HSE predicts that CsKLaBiS4 (P2/m) (on the lattice of CsKLaBiSe4) has a calculated band-gap energy of 2.49 eV.

TPSSh gives tetragonal Cu2SrSnSe4 (#121) a calculated band-gap energy of 0.42 eV.

HSE06+D3 gives trigonal ordered In0.375Ga0.625Se0.625S0.375 (#156) a calculated band-gap energy of 1.73 eV.

TPSS gives hexagonal Co3Ni (#194) a calculated band-gap energy of 0.00 eV.

HSE gives rhombohedral Mg2Cd5Te7 (#160) (biaxial ε∥ = +0.75%, (0001) plane) a calculated band-gap energy of 1.82 eV.

HSE predicts that chalcopyrite copper aluminum disulfide (biaxial ε∥ = +1%, (001) plane) has a calculated band-gap energy of 3.16 eV. In experiments on unstrained CuAlS2 (chalcopyrite, I-42d), the band gap is 3.5 eV (298 K).

DD-RSH-CAM gives rhombohedral CaLi4As2 (#166) a calculated band-gap energy of 1.63 eV.

evGW@r2SCAN gives monoclinic AgNCO (#11) (external pressure of 4.5 GPa) a calculated band-gap energy of 5.72 eV.